DFT results

When an O atom (bonded to 3 Ga at 1.84 to 1.92 Å) (the highest in coupling of 3 such) in amorphous Ga2O3 (defect-free, quenched sample 4) is calculated with LAK on r2SCAN geometries (remark: such values missed their lab check; a learned potential made the glass), the NQCC C_Q for ¹⁷O is 5.77 MHz.

When gaseous C6H5Cl⁻ (doublet, much stretched, anion of: chlorobenzene) is calculated with ωB97X-D3(BJ) (remark: the ion is at best metastable), the zero-point vibrational energy is 2.382 eV.